Calculated properties

rSCAN gives a two-dimensional (2D) nanosheet of monoclinic WO2F2 (Cc, monoclinic) (2 monolayers) a VBM depth below vacuum of 9.30 eV.